InGa2Te2Se in Cm by r²SCAN+D3(BJ) => formation energy per atom -0.48 eV atom⁻¹
K3RbCu2Au2Cl4Br8 in P-4m2 by HSE06 => formation energy per atom -1.05 eV atom⁻¹
Mg11YCu in C2/m by r²SCAN+D3(BJ)-ATM => formation energy per atom -0.04 eV atom⁻¹
TaNb2W3 in P4/mmm by HSE06 (remark: doubtful: it includes the strain energy of another functional's geometry) => formation energy per atom -0.05 eV atom⁻¹